AlFe2Zn in I-4m2
functional: HSE06
DOS within ~0.2 eV of EF: 0.331 states/eV per atom
spin polarisation in the vicinity of the Fermi level: -50.15 %
largest atomic spin magnetic moment: 2.977 μB

Ag2BaIn4Pd in R-3m
functional: HSEsol
remark: doubtful
DOS within ~0.2 eV of EF: 0.335 states/eV per atom

(110) In5TiZr4 surface in P4/mmm, d_slab = 6.5 Å
functional: r2SCAN+SOC
DOS within ~0.2 eV of EF: 1.094 states/eV per atom

Cu3Ge in P6_3/mmc
functional: r2SCAN+rVV10
DOS within ~0.2 eV of EF: 0.266 states/eV per atom

YScIrNi in F-43m, (110) surface, 4.6 Å film
functional: PBEsol
DOS within ~0.2 eV of EF: 0.712 states/eV per atom

(110) MgPd2Zr surface in P4/mmm, d_slab = 4.5 Å
functional: HSEsol
DOS within ~0.2 eV of EF: 0.422 states/eV per atom

Al2Rh in P-62m
functional: r2SCAN+SOC
DOS within ~0.2 eV of EF: 0.264 states/eV per atom

(010) Mo3Nb2Ti surface in Cmm2, d_slab = 11.3 Å
functional: HSE06
DOS within ~0.2 eV of EF: 0.887 states/eV per atom

(110) BiCaCu surface in F-43m, d_slab = 9.3 Å
functional: PBEsol
DOS within ~0.2 eV of EF: 0.135 states/eV per atom

TiCoAl in P63/mmc, (10-10) surface, 7.2 Å film
functional: HSE06
DOS within ~0.2 eV of EF: 0.325 states/eV per atom

(010) CY surface in C2/m, d_slab = 8.7 Å
functional: HSE12s
DOS within ~0.2 eV of EF: 0.655 states/eV per atom

Ru3CoNi2 in Cm, (010) surface, 3.9 Å film
functional: BEEF-vdW
DOS within ~0.2 eV of EF: 1.344 states/eV per atom
spin polarisation in the vicinity of the Fermi level: -8.72 %
largest atomic spin magnetic moment: 1.805 μB

(001) Mo6Nb5Ti surface in Immm, d_slab = 13.5 Å
functional: PBEsol
DOS within ~0.2 eV of EF: 0.942 states/eV per atom

(001) BaSr surface in I4_1/amd, d_slab = 9.6 Å
functional: WC
DOS within ~0.2 eV of EF: 0.821 states/eV per atom

AgInIrMg in F-43m
functional: LDA (VWN)
DOS within ~0.2 eV of EF: 0.405 states/eV per atom
Fermi velocity averaged over the Fermi surface: 7.825 10⁵ m/s

Au2BiPd2, (100) film, ~14 Å thick, indexed on the ordered crystal's axes, outermost Au replaced by Pt
functional: HSE12
remark: doubtful: the cells may differ in a second way, such as a distortion that only some of them made, so their differences needn't come from the stated change
DOS within ~0.2 eV of EF: 0.340 states/eV per atom

(100) GeTe2Y3 surface in Immm, d_slab = 4.2 Å
functional: r2SCAN+SOC
DOS within ~0.2 eV of EF: 0.608 states/eV per atom

(110) AlLa3Zn2 surface in P4/mmm, d_slab = 5.2 Å
functional: BEEF-vdW
remark: doubtful
DOS within ~0.2 eV of EF: 1.106 states/eV per atom

Cu2FePt in I-4m2
functional: PBEsol
DOS within ~0.2 eV of EF: 0.764 states/eV per atom
Fermi velocity averaged over the Fermi surface: 2.902 10⁵ m/s
spin polarisation in the vicinity of the Fermi level: -61.05 %
Voigt–Reuss–Hill shear modulus: 66.57 GPa
isotropic Young's modulus in the Voigt–Reuss–Hill (VRH) scheme: 179.7 GPa
elastic modulus C11: 244.8 GPa

(110) Br2Cl4Tl2W surface in C2/m, d_slab = 11.4 Å
functional: PBEsol
DOS within ~0.2 eV of EF: 1.115 states/eV per atom

Sc4Ag2ZnGa in R-3m, (11-20) surface, 7.1 Å film
functional: SOGGA
DOS within ~0.2 eV of EF: 1.059 states/eV per atom

Hf2PdH2 in I4/mmm
functional: r2SCAN
DOS within ~0.2 eV of EF: 0.646 states/eV per atom

Mg3AuZn2 in P4/mmm, (110) surface, 4.7 Å film
functional: PBEsol
remark: doubtful
DOS within ~0.2 eV of EF: 0.414 states/eV per atom

(100) AuZr8 surface in I4/mmm, d_slab = 9.6 Å
functional: PBEsol
DOS within ~0.2 eV of EF: 1.298 states/eV per atom

NbSn2S4Se2 in C2/m, sheet, 2 layers
functional: optB88-vdW
DOS within ~0.2 eV of EF: 0.230 states/eV per atom

(100) Ni7Pt3 surface in C2/m, d_slab = 12.8 Å
functional: r2SCAN
DOS within ~0.2 eV of EF: 0.946 states/eV per atom
spin polarisation in the vicinity of the Fermi level: -70.00 %
largest atomic spin magnetic moment: 1.040 μB

(100) CuNb2 surface in P4/nmm, d_slab = 8.1 Å
functional: r2SCAN+SOC
DOS within ~0.2 eV of EF: 0.736 states/eV per atom

Cu2La2O5 in C2/m
functional: OFR2
DOS within ~0.2 eV of EF: 0.274 states/eV per atom

Ag4HfMg5 in P4/mmm
functional: MS-PBEl
DOS within ~0.2 eV of EF: 0.462 states/eV per atom

Ca2NiCu in R3m
functional: mBEEF
DOS within ~0.2 eV of EF: 0.659 states/eV per atom

(101) Al5MgSc4 surface in P4/mmm, d_slab = 12.5 Å
functional: LDA
DOS within ~0.2 eV of EF: 0.823 states/eV per atom

Ge4ScTi, (010) film, ~9 Å thick, indexed on the ordered crystal's axes, outermost Sc replaced by Lu
functional: HSE06
DOS within ~0.2 eV of EF: 0.422 states/eV per atom